First-principles data

crystal	symmetry	system	functional	average bond length from Au to its 2 closest atoms [angstrom]	average bond length from Ag to its 2 closest atoms [angstrom]
AuAgP₂O₄	Pm, #6	superlattice with 2/2 periodicity	HSE06+D3	2.169	2.213